Simulation summary

## Ca2Cu (space group C2/m, #12)
DFT-r2SCAN results
optical reflectivity R at 450 nm: 55 %
optical reflectivity R at 550 nm: 68 %
optical reflectivity R at 633 nm: 74 %
optical reflectivity R at 650 nm: 75 %

## Nb4InC2Sb (space group P-6m2, #187)
DFT-r2SCAN results
optical reflectivity R at 450 nm: 52 %
optical reflectivity R at 550 nm: 50 %
optical reflectivity R at 633 nm: 53 %
optical reflectivity R at 650 nm: 53 %

## CaY2Ag2Al7 (space group R-3m)
DFT-r2SCAN results
optical reflectivity R at 450 nm: 58 %
optical reflectivity R at 550 nm: 60 %
optical reflectivity R at 633 nm: 59 %
optical reflectivity R at 650 nm: 59 %

## SrTl3 (space group Pm-3m)
DFT-r2SCAN results
optical reflectivity R at 450 nm: 77 %
optical reflectivity R at 550 nm: 84 %
optical reflectivity R at 633 nm: 87 %
optical reflectivity R at 650 nm: 88 %